Simulation summary

| compound | symmetry | experimental value | method | result |
|---|---|---|---|---|
| CuCoO2 delafossite | - | - | r2SCAN+U | ρ_calc 6.52 g/cc; energy relative to competing phases -16 meV atom⁻¹ |
| Na4BeN2 | R-3m, rhombohedral | - | r2SCAN meta-GGA | ρ_calc 2.11 g/cc; energy relative to competing phases 97 meV atom⁻¹; crystal binding energy relative to isolated atoms 2.78 eV/atom |
| Tl2PbZrSe4 | I-42m | - | r2SCAN+rVV10 | ρ_calc 7.11 g/cc; energy relative to competing phases 118 meV atom⁻¹; crystal binding energy relative to isolated atoms 3.92 eV/atom |
| Co4Fe8Te3Se9 | Pm | - | r2SCAN meta-GGA | ρ_calc 5.32 g/cc; energy relative to competing phases 39 meV atom⁻¹; crystal binding energy relative to isolated atoms 3.88 eV/atom |
| Bi3SbAs2 | Cm, monoclinic | - | r2SCAN meta-GGA | ρ_calc 8.10 g/cc; energy relative to competing phases 47 meV atom⁻¹; crystal binding energy relative to isolated atoms 2.49 eV/atom; density of states at the Fermi level 0.084 per eV per atom |
| NaMgBr3 | Pnma, orthorhombic | - | r2SCAN meta-GGA | ρ_calc 3.68 g/cc; energy relative to competing phases 40 meV atom⁻¹; crystal binding energy relative to isolated atoms 3.07 eV/atom |
| TbNi4P2 | P42/mnm, tetragonal | - | r2SCAN meta-GGA | ρ_calc 8.48 g/cc; energy relative to competing phases 12 meV atom⁻¹; density of states at the Fermi level 0.71 per eV per atom |
| BaNiO2 | P4/nmm | - | r2SCAN+U | ρ_calc 6.37 g/cc |
| In4O6F | P-43m, cubic | - | r2SCAN+rVV10 | ρ_calc 6.93 g/cc; energy relative to competing phases 350 meV atom⁻¹; crystal binding energy relative to isolated atoms 4.20 eV/atom; density of states at the Fermi level 0.35 per eV per atom |
| TlAgO2 | I4/mmm | - | r2SCAN meta-GGA | ρ_calc 8.01 g/cc; energy relative to competing phases 169 meV atom⁻¹; crystal binding energy relative to isolated atoms 3.04 eV/atom; density of states at the Fermi level 0.29 per eV per atom |
| Li2Ca3NiO6 | C2/m, monoclinic | - | r2SCAN meta-GGA | ρ_calc 3.68 g/cc; energy relative to competing phases 202 meV atom⁻¹; crystal binding energy relative to isolated atoms 4.84 eV/atom |
| CrB-type ScSi | Cmcm | density 3.36 g/cm³ (CrB type) | r2SCAN meta-GGA | ρ_calc 3.36 g/cc; energy relative to competing phases -78 meV atom⁻¹; crystal binding energy relative to isolated atoms 5.21 eV/atom; density of states at the Fermi level 0.49 per eV per atom |
| MgMo5O8 | P21/c | - | r2SCAN meta-GGA | ρ_calc 6.51 g/cc; energy relative to competing phases 60 meV atom⁻¹; crystal binding energy relative to isolated atoms 5.73 eV/atom |
| Tm10Zr4O23 | Amm2, orthorhombic | - | r2SCAN0 | ρ_calc 7.24 g/cc; energy relative to competing phases 60 meV atom⁻¹ |
| Mn17Fe13O40 | P-1, triclinic | - | r2SCAN+U | ρ_calc 4.90 g/cc; energy relative to competing phases 11 meV atom⁻¹ |
| SrCa3Al3Si5 | P-6m2, hexagonal | - | r2SCAN meta-GGA | ρ_calc 2.65 g/cc; energy relative to competing phases 51 meV atom⁻¹; crystal binding energy relative to isolated atoms 3.93 eV/atom; density of states at the Fermi level 0.34 per eV per atom |
| Na2CuSb | Cmcm, orthorhombic | - | r2SCAN+rVV10 | ρ_calc 4.01 g/cc; energy relative to competing phases 36 meV atom⁻¹; crystal binding energy relative to isolated atoms 2.65 eV/atom |
| ordered Ga0.5Al0.5N | P3m1, trigonal | - | r2SCAN meta-GGA | ρ_calc 4.75 g/cc; energy relative to competing phases 8 meV atom⁻¹; crystal binding energy relative to isolated atoms 5.14 eV/atom |
| Hf7TiO16 | P1 | - | r2SCAN meta-GGA | ρ_calc 9.78 g/cc; energy relative to competing phases 38 meV atom⁻¹; crystal binding energy relative to isolated atoms 7.65 eV/atom |
| Zr2SiAsSe2 | P-4m2, tetragonal | - | rev-vdW-DF2 | ρ_calc 6.47 g/cc; energy relative to competing phases 36 meV atom⁻¹; density of states at the Fermi level 0.31 per eV per atom |
| Mg3B17N14 | P-6m2 | - | r2SCAN meta-GGA | ρ_calc 2.11 g/cc; energy relative to competing phases 66 meV atom⁻¹; crystal binding energy relative to isolated atoms 6.31 eV/atom; density of states at the Fermi level 0.05 per eV per atom |
| HfB2O5 | P1 | - | r2SCAN meta-GGA | ρ_calc 6.34 g/cc; crystal binding energy relative to isolated atoms 7.07 eV/atom |
| KMgHF2 | P4/mmm, tetragonal | - | r2SCAN+rVV10 | ρ_calc 2.73 g/cc; energy relative to competing phases 17 meV atom⁻¹; crystal binding energy relative to isolated atoms 3.90 eV/atom |
| ZrMo6O20 | P-1, triclinic | - | r2SCAN meta-GGA | ρ_calc 4.19 g/cc; energy relative to competing phases 25 meV atom⁻¹; crystal binding energy relative to isolated atoms 5.78 eV/atom |